Task: estimate the r2SCAN+D4 result for Ba8Sn4S15 (Pca21).
Answer: volume 29.1 Å³/atom